Calculations on gaseous Si(allyl)(OMe)3 (name: (allyl)trimethoxysilane) with PBE0-D3(BJ)//ωB97X-D3(BJ) (remark: not checked against measurements) yield a vertical ionization potential of 8.83 eV and an adiabatic IP (cation undergoes rearrangement) of 8.12 eV.

With r2SCAN on r2SCAN+rVV10 geometries, we obtain for one H2 molecule in amorphous SiO2 of ordinary density, built by bond switching (at one cell's lowest site, centred 2.83 Å from the nearest atom of the undisturbed glass, closest contact H to O 2.53 Å) (remark: not checked against measurements; the glass is a bond-switching model) a solution energy (relative to the free gas, negative if bound) of -0.03 eV.

Calculations on the gas-phase reaction SeBr2 + H2O → SeBr(OH) + HBr with PBE0-D3(BJ) (remark: not checked against measurements; the barrier from the reactants' complex may be much higher) yield a one-step barrier height in enthalpy at 298 K with respect to the free reactants of 85.0 kJ/mol and an entropic term ΔS‡ of the one-step barrier at 298 K and 1 bar, measured from separated reactants of -145 J/(mol K).

With r2SCAN ΔSCF on r2SCAN+rVV10 geometries, we obtain for a C atom (in C5H7O2; bonded to H and 2 C, and to Si of the surface) of reacted acetylacetone (enol) (split into C5H7O2 (on N and Si) and H (on N)) on bare (0001)-oriented β-Si3N4 surface (coverage 0.67 per nm²) (remark: not checked against measurements; the surface is metastable, as it has a lower form; other products may be lower) a C 1s binding energy shift relative to C bonded to H and 2 C in gas-phase acetylacetone of -0.34 eV, an initial-state part of the C 1s shift (relative to C bonded to H and 2 C in gaseous Hacac) of 1.30 eV and a final-state (screening) part of the C 1s shift (relative to C bonded to H and 2 C in gaseous Hacac) of -1.64 eV.

Calculations on Hf(cyclo[C(CH2)CHCHCHCH]) adsorbed on Si-terminated HfSi(210) (axes b < c < a) with r2SCAN+rVV10//rev-vdW-DF2 (remark: the same calculation in rev-vdW-DF2 missed its lab check) yield a formation energy w.r.t. Hf(s) + CH4(g) + H2(g) of 5.81 eV.

With optB88-vdW//r2SCAN+rVV10, we obtain for the reaction Hf(NMe2)4 → C8H23HfN4* + H* (by C-H scission; Hf(NMe2)4 = tetrakis(dimethylamido)hafnium) at a full inhibitor layer of butyl(dimethylamino)dimethylsilane (bound by SiMe2(nBu)(NMe2) → SiC8H20N* + ½ H2; 1.3 per nm²) on bare Cu(111) (1.48 nm² cell) (remark: not checked against measurements) a transition-state energy relative to the separated reactants of 0.31 eV, an activation energy from the adsorbed state of 1.40 eV and a reaction energy before product desorption, relative to the separated reactants of 0.03 eV.

With rev-vdW-DF2 on r2SCAN+rVV10 geometries, we obtain for the reaction Si-O + HBr → Si-Br + H-O of one molecule with one Si-O bond in glassy phosphosilicate network of composition Si32P4O74 with 0.125 P atoms per Si (at one 1.61 Å bond picked as typical, with the attacked Si bonded to 4 O, and the leaving O to 2 Si at an angle of 158° to the bond) (remark: the same calculation in r2SCAN+rVV10 missed its lab check on reaction energies; the glass is a bond-switching model) an E(product) − E(empty glass) − E(free molecule) of 0.74 eV.

Calculations on the etch step (*Si)2SiBr2 + Br(g) → (*Si)SiBr3 + *Si• (Br• breaking the Si-Si back bond; once the site has reacted with 1 Br2) on (2×1)-reconstructed Si(100) carrying one Br on every dimer atom (1.18 nm² cell) with rev-vdW-DF2//r2SCAN+rVV10 (remark: r2SCAN+rVV10 missed its lab check on barriers; a barrierless path may exist; a lower path may exist; includes the strain of a crowded layer; one ligand starts as a bridge to another atom; other bonds change too; semilocal DFT tends to lower or remove radicals' barriers; the saddle covers only part of the step) yield a reverse activation energy of 0.68 eV.

With HSE06, we obtain for C-doped m-HfO2 (P21/c), 6.25 cat% C (stress-free, one quasi-random Hf30C2O64 cell) (remark: not checked against measurements) a tr(ε∞)/3 of 4.13.

With PBE0-D3(BJ)//ωB97X-D3(BJ), we obtain for gas-phase SiF2ClI fragmenting into SiF2Cl and atomic iodine (remark: not checked against measurements) a bond dissociation energy at 0 K of 3.25 eV.

With B3LYP-D4/C-PCM with no outer waters, we obtain for aqueous [ZnCl3(OH)]²⁻ (tetrahedral, singlet) a bond length d(Zn-Cl) of 2.340 Å and a zinc–hydroxide bond length of 1.959 Å.

Calculations on acac* → CH3C(O)CHC(CH2)O* + H* on the Ru(0001) surface (acac: acetylacetonate) with optB88-vdW//rev-vdW-DF2 (remark: not checked against measurements) yield a reaction energy with each species adsorbed separately of -0.45 eV.